Computed values

Task: estimate the r2SCAN result for Zn4AgPt3La2 [No. 115].
Answer: density of electronic states at ε_F 0.53 per eV per atom

Task: estimate the r2SCAN result for Zn2Pd8Fe [No. 71].
Answer: ⟨q_Bader⟩(Fe) 0.85 e, ⟨q_Bader⟩(Pd) -0.24 e and ⟨q_Bader⟩(Zn) 0.52 e

Q: What does r2SCAN give for Zr3ScP4 [No. 13]?
A: The unscreened free-carrier plasma energy ħω_p is 4.60 eV, the minimum unscreened plasma energy over polarizations is 4.06 eV, the lowest-energy plasmon is 18.49 eV, the solar absorptance of an opaque sample is 46 %, the daylight transmittance of a 10 nm film is 44 % and the bandwidth of hyperbolic dispersion is 0.00 eV.

Task: estimate the r2SCAN result for AgPt2Sr2 [No. 15].
Answer: cell volume per atom 24.0 Å3/atom

Task: estimate the r2SCAN+U result for Sr12Ti8O27 [P-1].
Answer: spacing between the uppermost valence band and the next one of like spin 0.00 eV

Task: estimate the r2SCAN result for PrAs2 [No. 14].
Answer: Pugh's ductility index (B/G) 1.57, longitudinal wave velocity 4.45 km/s, transverse wave speed c_T 2.61 km/s, v_m 2.89 km/s, Debye temperature 296 K and κ_min 0.64 W m-1 K-1

Task: estimate the r2SCAN+rVV10 result for La3SbSe6 [Cmc21].
Answer: m_h* along c 1.5 mₑ, hole mass along the a-axis 3.4 mₑ and hole effective mass along the b axis 3.5 mₑ

Q: What does r2SCAN give for Ti4C3P [No. 194]?
A: The R(450 nm) is 48 %, the R(550 nm) is 47 %, the R(633 nm) is 47 % and the R(650 nm) is 47 %.